Computed values

## Ga at the Σ5 (210)[001] symmetric tilt grain boundary in fcc Ag, substituting on the most open Ag site, one solute atom per 0.75 nm²
r²SCAN results
remark: this method missed its lab check
segregation energy ΔE<sub>seg</sub> from a bulk Ag substitutional site (negative if bound): -0.03 eV